First-principles data

crystal; symmetry; system; theory; remark; result
amorphous HfOF2 model; -; reaction Hf* + 4 F* + 2 Hhfac(g) → Hf vacancy + HfF2(hfac)2(g) + 2 HF(g) at a top Hf atom (originally bonded to 6 F), simulation cell with a 1.39 nm² cross-section parallel to the surface; HSE06-D3(BJ)//r²SCAN+rVV10; "r2SCAN+rVV10 missed its lab check on which materials etch; one site of one small amorphous model"; overall ΔE per removed atom 2.10 eV
cubic diamond (C); -; V_C defect, spin state with total moment 0 μB for defect charge +2 and 1 μB for defect charge +1; HSE06 + one-dimensional multiphonon theory; such values missed their lab check badly, and real capture can be far faster; "direct nonradiative multiphonon hole capture cross section at T = 300 K, initial charge state +1 3.1e-19 cm²; direct nonradiative multiphonon hole capture cross section at T = 150 K, initial charge state +1 3.7e-20 cm²; direct nonradiative multiphonon hole capture cross section at T = 450 K, initial charge state +1 8.1e-19 cm²; hole capture coefficient Cp at 300 K by direct multiphonon capture, initial charge state +1 4.6e-12 cm³/s; activation energy of the hole capture cross section near 300 K for charge state +1 0.07 eV"
reactant complex of the gas-phase ligand exchange Ru(CH3)Cp(CO)2 + AlH3 → RuHCp(CO)2 + AlH2(CH3); -; spin singlet; ωB97M-V//ωB97X-D3(BJ); not checked against measurements; ΔH(298 K) relative to separated reactants -29.2 kJ/mol
NiAl; No. 221; chromium on a nickel site at an antiphase domain boundary lying on (112), R = 1/2[11-1]; RPBE on r²SCAN geometries; not checked against measurements; E_seg at the site nearest the fault plane, negative for binding -0.405 eV
the gas-phase dissociation SnF4(OMe2)⁺ (in loosely held pieces) → SnF3(OMe2)⁺ + F; -; -; ωB97M-V//ωB97X-D3(BJ); not checked against measurements; dissociation energy at 0 K 2.08 eV
interstitial hydrogen near the interface between amorphous SiO2 and the underlying amorphous InGaZnO4; -; site in a-InGaZnO4 at 4.0 Å from interface no. 2, bound to 1 O in the +1 state and to 1 Ga in the -1 state; TASK; "one site in one model; shallow levels aren't counted; its depth differs with its charge"; q for E_VBM ≤ EF ≤ E_CBM in a-InGaZnO4 1 e
AlH2F(ads) on Al3Ta(110) with Al termination; -; -; r²SCAN+rVV10//rev-vdW-DF2; the same calculation in rev-vdW-DF2 missed its lab check on binding energies; "Gibbs free energy change on adsorption (harmonic) at 200 °C and 10 Pa -1.03 eV; Gibbs free energy change on adsorption (harmonic) at 300 °C and 10 Pa -0.77 eV; Gibbs free energy change on adsorption (harmonic) at 400 °C and 10 Pa -0.51 eV"
gas-phase dissociative electron attachment e⁻ + LaCl2(OiPr) → LaCl(OiPr) + Cl⁻; -; -; B2GP-PLYP-D3(BJ)//ωB97X-D3(BJ); not checked against measurements; thermodynamic threshold energy at 0 K 1.72 eV
β-Ga2O3; C2/m; C on O's site, on the O site with 3 Ga neighbours at a mean 1.91 Å, net spin 0 μB at charge +4 and 1 μB at charge +3, in a metastable form at charge +4; HSE; "it has rearranged away from the named sites; one charge is never the lowest (negative U); an unsure charge correction"; "(4+/3+) charge transition level above the VBM 2.25 eV; (4+/3+) charge transition level below the CBM 1.96 eV"
wurtzite AlN; P63mc; Zr migration by the interstitial mechanism, path: the lowest for long-range travel within one plane, charge +2; HSE; not checked against measurements; "diffusion barrier 2.11 eV; volume of migration, defined as +∂Em/∂p -2.7 Å³; strain derivative of the migration barrier for biaxial strain in the (001) plane (tensile positive) 44 meV/%; lower limit over orientations of the slope of hopping barrier versus tensile strain, uniaxial loading along [100] -11 meV/%; largest (most positive) strain coefficient of the migration energy among orientations, under uniaxial tension along [100] 50 meV/%"
InMe3 adsorbed on bare α-Al2O3(0001); -; coverage 0.73 per nm², intact; RPA@PBEsol//r²SCAN+rVV10; "not checked against measurements; at best metastable, as a reacted form is lower in r2SCAN+rVV10"; ΔE_ads (negative means binding) -0.79 eV
monolayer MoS2 on a polar monolayer of α-In2Se3; -; √7×√7 on 2×2 cells, rotated by 19°, the polar layer strained to fit, the polar layer's dipole towards MoS2, which lies on its fourfold side; HSE06 on r²SCAN+rVV10 geometries; not checked against measurements; "valence band maximum relative to the vacuum above (at 0.82 of the way from Γ to M in the supercell's folded zone) -5.834 eV; layer-resolved VBM weight (layer 1, numbered bottom to top) 100 %; layer-resolved VBM weight (layer 2, numbered bottom to top) 0.00 %; conduction-band minimum (CBM) at Γ in the folded zone, measured from the upper vacuum level -4.399 eV; layer-projected weight of the conduction band minimum (CBM) on layer 1 from the bottom 95 %; layer-projected weight of the conduction band minimum (CBM) on layer 2 from the bottom 5 %"
AlN (wurtzite), Be content 16.7% and Ti content 16.7% of cation sites; -; zero stress, one Al32Be8Ti8N48 special quasirandom structure (SQS); r²SCAN+rVV10; -; "ECN(Al) 4.0; d_mean(Al), bond length 1.885 Å; ECN(Be) 3.7; d_mean(Be), bond length 1.802 Å; ECN(Ti) 3.9; d_mean(Ti), bond length 1.914 Å"
aqueous cleavage of the Si-O bond of SiF3-OSi(CH3)3 (a cluster model of a silylated oxide or low-k film) by HF with H3O⁺; -; 3 extra explicit H2O, [preassociated etchant] = 1 M, associative mechanism; ωB97M-V/SMD//B3LYP-D4; "this method missed its lab check; the change with temperature is unreliable"; "maximum Gibbs energy rise from the reactants or any minimum to a later transition state at 80 °C 65.1 kJ/mol; log10 of the per-bond transition state theory rate in s⁻¹ at 80 °C with 1 M preformed etchant complex 3.2"
gas-phase Sc(SiH3)Cl2 fragmenting into Sc(SiH3)Cl and atomic chlorine; -; -; PBE0-D3(BJ)//ωB97X-D3(BJ); not checked against measurements; 0 K bond dissociation energy 5.19 eV
amorphous Si3N4 with 4.3×10¹⁴ cm⁻² NH2 and 4.3×10¹⁴ cm⁻² NH; -; "reaction N-H* + Ru(EtCp)2 → N-Ru(EtCp)* + EtCpH (Ru(EtCp)2 = bis(ethylcyclopentadienyl)ruthenium) at a full inhibitor layer of 2,2,6,6-tetramethyl-3,5-heptanedione (enol) (bound by Hthd + NH2* → C11H19O2* + NH3; 1.7 per nm²), less one molecule per cell,, cell footprint 1.16 nm²"; HSE06-D3(BJ)//r²SCAN+rVV10; "not checked against measurements; its edge-sharing tetrahedra may be unusually reactive; one patch of a glass that a learned potential made; the reference layer relaxed to a lower form; the slab has a lower form"; "apparent barrier (transition state vs. separated reactants) 1.65 eV; ΔETS, inhibited minus uninhibited surface, each at its best site -0.02 eV; reaction energy from the separated reactants to the adsorbed products 0.96 eV; overall energy change of reaction from isolated reactants to isolated products 2.57 eV"